- Si: the Si(001) surface with 6 O added, structure f8ee33: PBEsol energy change from the start -0.73 eV
- In2O3: In2O3 with 4 F added and 1 O removed, in charge state −1, structure 1c3090: DFT (r2SCAN) energy change from the start 0.04 eV
- SiC: 4H-SiC with 1 B and 1 N added, and 1 C removed, structure e6f5fa: PBEsol energy change from the start -1.13 eV
- SiO2: α-quartz with 1 O and 1 P added, and 1 Si removed, in charge state +1, structure 67db87: PBEsol energy change from the start 2.29 eV
- TiN: the TiN(001) surface with 3 O added, structure b79c35: PBEsol energy change from the start -1.20 eV
- HfO2: monoclinic HfO2 with 1 C and 4 H added, in charge state +2, structure 07bc7d: PBEsol energy change from the start -0.64 eV
- MoS2: monolayer MoS2 with 3 O and 1 Si added, structure b901be: PBEsol energy change from the start -0.12 eV
- GaN: GaN with 2 C added and 1 N removed, structure 4e3c8f: PBEsol energy change from the start 0.18 eV
- BN: monolayer hexagonal BN with 1 O added, and 2 B and 1 N removed, structure 3ce7f5: PBEsol energy change from the start 0.76 eV
- Ru: the Ru(0001) surface with 1 C and 3 O added, structure 3d4308: DFT (r2SCAN) energy change from the start -0.71 eV
- Al2O3: α-Al2O3 with 1 Al and 1 H added, in charge state +2, structure a16233: PBEsol energy change from the start 0.28 eV
- InP: InP with 2 C and 2 O added, and 1 In and 1 P removed, in charge state −2, structure 0179c5: PBEsol energy change from the start -3.30 eV